Computed values

formula; space group; theory; result
Ni2GdAs2; I4/mmm, tetragonal; r2SCAN; "R at λ = 450 nm 40 %; R at λ = 550 nm 48 %; R at λ = 633 nm 53 %; R at λ = 650 nm 54 %"
Fr2RbEuF6; Fm-3m; r2SCAN; Eu atomic magnetic moment μ(Eu) 5.87 μB